Simulation summary

indium-doped wurtzite Al0.67Sc0.33N (8.33% of cation sites), cell and ions relaxed to zero stress, one Al28Sc16In4N48 SQS cell, single ferroelectric domain by r2SCAN meta-GGA (remark: not checked against measurements) → C11 295 GPa, C12 143 GPa, C13 127 GPa, C33 214 GPa, C44 94 GPa
GaP, Ga interstitial, charge 0, spin 1/2, about Cs symmetry, nucleus: P with 5 Ga at 2.37 to 2.62 Å, 2.43 Å from the atom with the most spin, mean of 2 alike by DD-PBE0 on HSE06 geometries (remark: this charge is never the stable one; the state is in doubt) → net unpaired spin inside the atomic Voronoi polyhedron 0.039 electrons